Simulation summary

[PBEsol on HSE06 geometries] AlN, (Ca(Al)–Ti(Al)) defect complex, charge -1, spin 1/2, about Cs symmetry, nucleus: Ti with 4 N at 1.90 to 2.05 Å, part of the defect and with the most spin (remark: not checked against measurements): quadrupole coupling eQVzz/h of ⁴⁷Ti = 20.8 MHz
[HSE06] rutile O2Ti (space group P42/mnm, #136), point defect Ru(Ti), charge +1, spin 3/2, about D2h symmetry, nucleus: Ti with 6 O at 1.90 to 2.00 Å, 3.01 Å from the atom with the most spin, mean of 2 alike (remark: not checked against measurements): quadrupole coupling eQVzz/h of ⁴⁷Ti = -16.9 MHz, field-gradient asymmetry η = 0.00
[PBEsol on HSE06 geometries] m-HfO2, (S(O)–Ti(Hf)) defect complex, charge +1, spin 1/2, on the O site with 3 Hf at a mean 2.08 Å, about C1 symmetry, nucleus: Ti with 6 O at 1.87 to 2.45 Å and 1 S at 2.32 Å, part of the defect, 2.32 Å from the atom with the most spin (remark: not checked against measurements; this charge is never the stable one): quadrupole coupling eQVzz/h of ⁴⁷Ti = -36.2 MHz
[r²SCAN on HSE06 geometries] monoclinic O2Zr, (Sc(Zr)–Ti(Zr)) defect complex, charge 0, spin 1/2, about C1 symmetry, nucleus: Ti with 7 O at 1.81 to 2.44 Å, part of the defect, 4.21 Å from the atom with the most spin (remark: not checked against measurements; a lower, rearranged state exists): quadrupole coupling eQVzz/h of ⁴⁷Ti = 20.3 MHz
[r²SCAN on HSE06 geometries] 4H-CSi, (S(C)–Ti(Si)) defect complex, 4H polytype, charge 0, spin 1, on the quasi-cubic site of C and the quasi-cubic site of Si, about C3v symmetry, nucleus: Ti with 4 C at 2.05 to 2.50 Å and 1 S at 2.31 Å, part of the defect and with the most spin (remark: not checked against measurements): quadrupole coupling eQVzz/h of ⁴⁷Ti = 21.0 MHz
[DD-PBE0 on HSE06 geometries] tetragonal SrTiO3 (space group I4/mcm), Tc on Ti's site, charge +2, spin 1/2, about C1 symmetry, nucleus: Ti with 6 O at 1.89 to 2.01 Å, 3.94 Å from the atom with the most spin (remark: not checked against measurements; some of the distortion may be the host's own): quadrupole coupling eQVzz/h of ⁴⁷Ti = 11.8 MHz
[DD-PBE0 on HSE06 geometries] HfO4Si (space group I41/amd, #141), (F(O)–Ti(Hf)) defect complex, charge 0, spin 1/2, about Cs symmetry, nucleus: Ti with 7 O at 2.01 to 2.33 Å, part of the defect and with the most spin (remark: not checked against measurements; the sign means little, as η is near 1): quadrupole coupling eQVzz/h of ⁴⁷Ti = -38.7 MHz
[HSE06] HfO4Zr (space group Pc, #7), (Al(Zr)–Ti(Hf)) defect complex, polar orthorhombic phase, Hf and Zr in alternate (001) planes, charge 0, spin 1/2, about C1 symmetry, nucleus: Ti with 7 O at 1.89 to 2.60 Å, part of the defect, 3.21 Å from the atom with the most spin (remark: not checked against measurements; a lower, rearranged state exists): quadrupole coupling eQVzz/h of ⁴⁷Ti = 42.0 MHz, field-gradient asymmetry η = 0.77